formula & case & theory & remark & E_b,n (classical, CC diagram, q = +1 before capture) [eV] & non-radiative electron-capture barrier by Marcus theory, starting from charge state +1 [eV] & ΔE_b for hole capture, q = 0 (classical, from potential energy curves along the configuration coordinate) [eV] & Marcus barrier for hole capture in charge state 0 [eV] \\
\hline
sapphire (Al2O3) & H_i–Si_Al complex, spin state with total moment 1 μB for defect charge +1 and 0 μB for defect charge 0, metastable form of the defect at charge 0 & HSE06 & one charge is never the lowest (negative U); such barriers missed their lab check, and real ones can be far lower & 0.22 & 0.15 & 0.57 & 0.45 \\